Calculated properties

Pd4Pt5Ge4 (No. 87) / r2SCAN meta-GGA / colour CIELAB (L*): 76 / colour CIELAB (a*): 2 / colour CIELAB (b*): 2 / colour CIELAB (C*): 3
TiNb6Mo5 (No. 65) / r2SCAN meta-GGA / unscreened plasma energy of free electrons: 5.65 eV / least unscreened plasma energy over polarisations: 4.86 eV / lowest plasmon: 10.91 eV / plasmonic quality −ε1/ε2 at 633 nm: 0.10 / sunlight absorbed by an opaque piece: 32 % / daylight through a 10 nm film: 18 %
Ca2Rh3P3 (No. 59) / r2SCAN meta-GGA / bulk modulus: 135 GPa
Mg2Rh3Ga (No. 164) / r2SCAN meta-GGA / volume: 14 Å³/atom
TaMnRhPt (No. 47) / r2SCAN meta-GGA / volume: 15 Å³/atom
MgMnTe2 (No. 160) / r²SCAN+rVV10 / field gradient Vzz (Mg): 0.069 ×10²¹ V/m² / field gradient's asymmetry (Mg): 0.47 / quadrupole coupling size (Mg): 0.330 MHz / highest NQR line (Mg): 0.095 MHz / field gradient Vzz (Mn): -0.199 ×10²¹ V/m² / field gradient's asymmetry (Mn): 0.10
ZrFe4Sb (F-43m) / r2SCAN meta-GGA / site moments (Zr): -0.75 μB / site moments (Fe): 2.67 μB
EuLuCuS3 (No. 63) / r2SCAN meta-GGA / other spins edge below the valence band top: 1.31 eV / other spins edge above the conduction band bottom: 0.01 eV
C15H17NO2S (No. 4) / r²SCAN+rVV10 / volume: 9 Å³/atom
CaLaRhCu (No. 38) / r2SCAN meta-GGA / quadrupole coupling size (Cu): 22.0 MHz / highest NQR line (Cu): 12.5 MHz
CaY3Rh4 (No. 123) / r2SCAN meta-GGA / mean Bader charge (Ca): 1.28 e / mean Bader charge (Y): 1.60 e / mean Bader charge (Rh): -1.52 e
C9H19BN4O5 (No. 9) / r²SCAN with spin–orbit coupling / valence spin splitting: 0.00 meV / conduction spin splitting: 0.00 meV
PrOI (praseodymium oxyiodide) (No. 129) / r²SCAN+rVV10 / field gradient Vzz (O): 0.55 ×10²¹ V/m² / field gradient's asymmetry (O): 0.00 / quadrupole coupling size (O): 0.342 MHz / highest NQR line (O): 0.103 MHz / field gradient Vzz (I): -5.57 ×10²¹ V/m² / field gradient's asymmetry (I): 0.00
BaSrP2O7 (No. 62) / r2SCAN meta-GGA / bulk over shear modulus: 1.99 / longitudinal sound speed: 5.14 km/s / transverse sound speed: 2.82 km/s / mean sound speed: 3.14 km/s / Debye temperature: 375 K / minimum lattice thermal conductivity: 0.96 W/(m K)
EuMn2P2 (No. 164) / r2SCAN meta-GGA / band centre from the Fermi level (filled shells, P 3p): -3.23 eV
BaAgMnSe3 (P21/m) / r2SCAN meta-GGA / field gradient Vzz (Mn): 1.12 ×10²¹ V/m² / field gradient's asymmetry (Mn): 0.42 / quadrupole coupling size (Mn): 8.97 MHz / highest NQR line (Mn): 2.61 MHz
YAgSb2 (No. 129) / r2SCAN meta-GGA / shear modulus: 32.5 GPa / Young's modulus: 84.4 GPa / Poisson ratio: 0.30 / density: 7.43 g/cm³ / hydrostatic bulk modulus: 68.2 GPa / universal anisotropy index: 0.42
MnTiN2 (No. 141) / r2SCAN meta-GGA / log moment slope with log volume: 0.64 / hydrostatic bulk modulus: 213 GPa
Cr3(PO4)2 (chromium(II) phosphate) (No. 2) / r²SCAN+U / elastic constant (C45): -7.6 GPa / elastic constant (C46): 8.9 GPa / elastic constant (C56): -17.0 GPa
IrSe2F (No. 12) / r2SCAN meta-GGA / mean Bader basin volume (Ir): 16.5 Å³ / mean Bader basin volume (Se): 22.9 Å³ / mean Bader basin volume (F): 12.9 Å³
Zr2Ir3Al (P63/mmc) / r2SCAN meta-GGA / formation energy: -1.0 eV/atom
Nb14MoRu (No. 65) / r2SCAN meta-GGA / plasma frequency: 5.92 eV / rms Fermi velocity: 4.70 ×10⁵ m/s / resistivity times mean free path: 7.19 ×10⁻¹⁶ Ω m² / lowest plasma frequency: 4.89 eV / highest plasma frequency: 7.08 eV / resistivity times mean free path along best axis: 5.09 ×10⁻¹⁶ Ω m²
SrNi4Zn8 (No. 139) / r2SCAN meta-GGA / unscreened plasma energy of free electrons: 5.29 eV / least unscreened plasma energy over polarisations: 3.95 eV / lowest plasmon: 12.72 eV / plasmonic quality −ε1/ε2 at 633 nm: 0.14 / sunlight absorbed by an opaque piece: 34 % / daylight through a 10 nm film: 25 %
Ba3In8Ge3 (Immm) / r2SCAN meta-GGA / plasma frequency: 3.27 eV / rms Fermi velocity: 5.41 ×10⁵ m/s / resistivity times mean free path: 26.5 ×10⁻¹⁶ Ω m² / lowest plasma frequency: 2.94 eV / highest plasma frequency: 3.72 eV / resistivity times mean free path along best axis: 20.9 ×10⁻¹⁶ Ω m²
Sr2GaSbTe5 (No. 36) / r²SCAN+rVV10 / quadrupole coupling size (Sb): 84.0 MHz / highest NQR line (Sb): 25.1 MHz
K2Sr(SeO4)2 (No. 166) / r2SCAN meta-GGA / energy above hull: 0.0 meV/atom / cohesive energy: 4.11 eV/atom / density: 3.82 g/cm³
Mn4FeGa (No. 12) / r2SCAN meta-GGA / formation energy: -0.1 eV/atom
Sc2MgZr2 (No. 164) / r2SCAN meta-GGA / volume: 24 Å³/atom
Co3PdAl4 (No. 123) / r2SCAN meta-GGA / interband ε2 (0.5 eV): 59 / interband ε2 (0.75 eV): 28 / interband ε2 (1 eV): 20 / interband ε2 (1.25 eV): 17 / interband ε2 (1.5 eV): 14 / interband ε2 (2 eV): 13
CePt2Al2 (No. 129) / r2SCAN meta-GGA / magnetic moment: 0.0 μB/atom
La2Rh2Ag (Immm) / r2SCAN meta-GGA / states at the Fermi level per eV per atom of its element (La 5d): 0.72 / states at the Fermi level per eV per atom of its element (La 4f): 0.067 / states at the Fermi level per eV per atom of its element (Rh 4d): 0.35 / states at the Fermi level per eV per atom of its element (Ag 4d): 0.070
Cs3TcF7 (No. 127) / r2SCAN meta-GGA / field gradient Vzz (Tc): 0.93 ×10²¹ V/m² / field gradient's asymmetry (Tc): 0.25 / quadrupole coupling size (Tc): 2.89 MHz / highest NQR line (Tc): 0.479 MHz